We ran DD-PBE0 on HSE06 geometries on the Ti_Zr-F_O complex in monoclinic ZrO2 (q = -1, S = 1, 3-coordinate O site, mean O–Zr distance 2.09 Å, near-C1 symmetry) and found that its spin population summed over all F atoms is 0.02 electrons, its spin population summed over all O atoms is 0.25 electrons, its spin population summed over all Ti atoms is 1.57 electrons and its spin population summed over all Zr atoms is 0.16 electrons.